Computed values

When a Cl atom (bonded to 3 Mo of the surface) of reacted HfCl4 (split into Cl3Hf (on Mo and O) and Cl (on Mo)) on Mo(110) with one threefold-site O atom per two top-layer Mo atoms (2×1 periodicity) (adsorption density 0.89 nm⁻²) is calculated with RPBE ΔSCF on r2SCAN+rVV10 geometries (remark: not checked against measurements; other products may be lower), the ΔBE(Cl 2p3/2) vs. Cl bonded to Hf in HfCl4(g) (adsorbate-free surface work function Φ added) is -2.23 eV. We ran HSE06 ΔSCF on r2SCAN+rVV10 geometries on a Cl atom (in Cl4Mo; bonded to Mo, and to Al of the surface; Cl-Mo 2.55 Å, Cl-surface Al 2.23 Å) of the adsorbed product of the step MoCl5 → MoCl4* + Cl* on bare α-Al2O3(0001) (coverage 0.73 per nm²) (remark: not checked against measurements; the product may have lower forms) and found that its Cl 2p3/2 XPS chemical shift referenced to the Cl atom bonded to H in the free HCl molecule is -2.64 eV. When a Cl atom (in BCl2; bonded to B, and to Ni of the surface) of reacted BCl3 (split into BCl2 (on Ni and Si) and Cl (on Si)) on clean NiSi(010) surface (indexed in Pnma with b as the shortest axis) (adsorption density 0.89 nm⁻²) is calculated with RPBE ΔSCF on r2SCAN+rVV10 geometries (remark: not checked against measurements; the thin slab distorts; the surface is metastable, as it has a lower form; other products may be lower), the ΔBE(Cl 2p3/2) vs. Cl bonded to B in BCl3(g) (adsorbate-free surface work function Φ added) is -3.57 eV. When a Cl atom (bonded to Al, and to Hf of the surface; one of 2 alike) of intact adsorbed AlCl3 on hydroxyl-covered monoclinic HfO2(-111) with OH densities of 2.3 nm⁻² (terminal) and 2.3 nm⁻² (bridging) (adsorption density 0.76 nm⁻²) is calculated with HSE06 ΔSCF on r2SCAN+rVV10 geometries (remark: not checked against measurements), the Cl 2p3/2 XPS chemical shift referenced to the Cl atom bonded to Al in the free AlCl3 molecule is -2.61 eV. We ran PBEsol ΔSCF on r2SCAN+rVV10 geometries on a Cl atom (bonded to Ta, and to Ir of the surface; one of 2 alike) of intact adsorbed TaCl5 on Ir(111)-(2×2) with 0.25 ML of O in fcc sites (adsorption density 0.98 nm⁻²) (remark: not checked against measurements; at best metastable, as a reacted form is lower; a bond of the surface opens) and found that its ΔEB(Cl 2p3/2) vs. TaCl5(g) (Cl bound to Ta, 2.32 Å from its heavy neighbor) after adding the work function Φ of the adsorbate-free surface is -1.83 eV. We ran HSE06 ΔSCF on r2SCAN+rVV10 geometries on a Cl atom (in Cl3Ta; bonded to Ta; accepting an H bond from O; Cl-Ta 2.33 Å; one of 2 alike) of the adsorbed product of the step O-H* + O-TaCl4* → (O)2TaCl3* + HCl (earlier: TaCl5 binds at O-H and loses Cl as HCl) on amorphous SiO2 surface with OH at an areal density of 4.1 nm⁻² (adsorption density 0.69 nm⁻²) (remark: not checked against measurements; one small patch, and a learned potential made the glass; the surface is metastable, as it has a lower form; the product may have lower forms) and found that its shift in chlorine 2p3/2 binding energy from the average for nonequivalent chlorine atoms bonded to tantalum in TaCl5 vapor is -0.44 eV. We ran HSE06 ΔSCF on r2SCAN+rVV10 geometries on a Cl atom (bonded to Si of the surface; one of 2 alike) of reacted ZrCl4 (split into Cl2Zr (on Si) and 2 × Cl (on Si)) on pristine p(2×2)-reconstructed Si(100) with buckled dimers (adsorption density 0.85 nm⁻²) (remark: not checked against measurements; other products may be lower) and found that its Cl 2p3/2 XPS chemical shift referenced to the Cl atom bonded to Zr in the free ZrCl4 molecule is -2.18 eV. We ran PBEsol ΔSCF on r2SCAN+rVV10 geometries on a Cl atom (in AlCl2; bonded to Al, and to Ru of the surface) of reacted AlCl3 (split into AlCl2 (on Ru) and Cl (on Ru)) on bare Ru(0001) (coverage 0.99 per nm²) (remark: not checked against measurements; other products may be lower) and found that its ΔBE(Cl 2p3/2) vs. Cl bonded to Al in AlCl3(g) (adsorbate-free surface work function Φ added) is -2.70 eV.